| crystal | case | functional | remark | ΔG° at 25 °C [kJ mol⁻¹] |
|---|---|---|---|---|
| the aqueous conversion of [Hg(C2O4)2(H2O)3]²⁻ (octahedral, singlet, ligand bound by 3 carboxyl O) to [Hg(C2O4)2(H2O)3]²⁻ (capped octahedral, singlet, ligand bound by 4 carboxyl O) | ligand, in any protonation state: oxalate | ωB97M-V/SMD//B3LYP-D4 with 12 explicit outer waters and a learned potential's vibrations | not checked against measurements; unsure by about 10 kJ/mol | 23.0 |
| aqueous conversion of [FeI(H2O)5]⁺ (octahedral, quintet) to [FeI(H2O)4]⁺ (trigonal bipyramidal, quintet) | balanced by liquid water | r2SCAN-D4/SMD//B3LYP-D4 with no outer waters | not checked against measurements | 6.7 |
| aqueous conversion of [Sc(C6H6O7)(H2O)4]⁺ (distorted pentagonal bipyramidal, singlet, ligand bound by 1 alcohol OH and 2 carboxyl O, protonated at carboxyl O and coordinated alcohol O) to [Sc(C6H6O7)(H2O)5]⁺ (capped trigonal prismatic, singlet, ligand bound by 2 carboxyl O, protonated at alcohol O and carboxyl O) | balanced by liquid water; ligand, in any protonation state: citrate | PBE0-D3(BJ)/SMD//B3LYP-D4 with no outer waters | not checked against measurements | 24.8 |
| the aqueous conversion of [Zr(C2H4NO2)(OH)2(H2O)3]⁺ (pentagonal bipyramidal, singlet, ligand bound by 1 amine N and 1 carboxyl O) to [Zr(C2H5NO2)(OH)3(H2O)]⁺ (octahedral, singlet, ligand bound by 2 carboxyl O, protonated at amine N) | balanced by liquid water; ligand, in any protonation state: glycinate | ωB97M-V/SMD//B3LYP-D4 with no outer waters | not checked against measurements | 5.8 |
| aqueous conversion of [Ru(HO2)3(H2O)3]⁺ (distorted octahedral, singlet, ligand bound by 3 O, protonated at O ×3) to [Ru(HO2)3(H2O)2]⁺ (trigonal bipyramidal, singlet, ligand bound by 3 O, protonated at O ×3) | balanced by liquid water; ligand, in any protonation state: peroxide | PBE0-D3(BJ)/SMD//B3LYP-D4 with no outer waters | not checked against measurements; a structure keeps a stray imaginary mode | -7.6 |
| aqueous conversion of [Co(SO4)2(H2O)4]⁻ (octahedral, singlet, ligand bound by 2 sulfuryl O) to [Co(SO4)2(H2O)3]⁻ (octahedral, singlet, ligand bound by 3 sulfuryl O) | balanced by liquid water; ligand, in any protonation state: sulfate | r2SCAN-D4/SMD//B3LYP-D4 with no outer waters | not checked against measurements | 6.1 |
| the aqueous conversion of [Mg(C6H4O2)(OH)(H2O)2]⁻ (trigonal bipyramidal, singlet, ligand bound by 2 phenolic O) to [Mg(C6H4O2)(OH)(H2O)]⁻ (tetrahedral, singlet, ligand bound by 2 phenolic O) | balanced by liquid water; ligand, in any protonation state: catecholate | ωB97M-V/SMD//B3LYP-D4 with no outer waters | not checked against measurements | 4.0 |
| aqueous conversion of [WO(C2O4)3]²⁻ (pentagonal bipyramidal, singlet, ligand bound by 6 carboxyl O) to [WO(C2HO4)(C2O4)2(OH)]²⁻ (pentagonal bipyramidal, singlet, ligand bound by 5 carboxyl O, protonated at carboxyl O) | balanced by liquid water; ligand, in any protonation state: oxalate | r2SCAN-D4/SMD//B3LYP-D4 with no outer waters | not checked against measurements | 25.5 |
| aqueous conversion of [Ru(NH3)4(H2O)2]⁴⁺ (octahedral, triplet) to [Ru(NH3)4(H2O)3]⁴⁺ (capped trigonal prismatic, singlet) | balanced by liquid water | ωB97M-V/SMD//B3LYP-D4 with 12 explicit outer waters and a learned potential's vibrations | not checked against measurements; unsure by about 10 kJ/mol; a species often fell apart among outer waters | 9.0 |
| aqueous conversion of [FeCl3(OH)(H2O)]⁻ (trigonal bipyramidal, sextet) to [FeCl3(OH)]⁻ (tetrahedral, sextet) | balanced by liquid water | ωB97M-V/SMD//B3LYP-D4 with 12 explicit outer waters and a learned potential's vibrations | not checked against measurements; unsure by about 10 kJ/mol | 3.0 |
| the aqueous conversion of [Cd(C2O4)2(H2O)2]²⁻ (distorted octahedral, singlet, ligand bound by 4 carboxyl O) to [Cd(C2O4)2(H2O)3]²⁻ (octahedral, singlet, ligand bound by 3 carboxyl O) | balanced by liquid water; ligand, in any protonation state: oxalate | r2SCAN-D4/SMD//B3LYP-D4 with no outer waters | not checked against measurements | 21.0 |
| aqueous conversion of [Ni(H2PO4)3(H2O)3]⁻ (octahedral, triplet, ligand bound by 3 phosphoryl O, protonated at phosphoryl O ×6) to [Ni(H2PO4)3(H2O)2]⁻ (octahedral, triplet, ligand bound by 4 phosphoryl O, protonated at phosphoryl O ×6) | balanced by liquid water; ligand, in any protonation state: phosphate | r2SCAN-D4/SMD//B3LYP-D4 with no outer waters | not checked against measurements | 14.3 |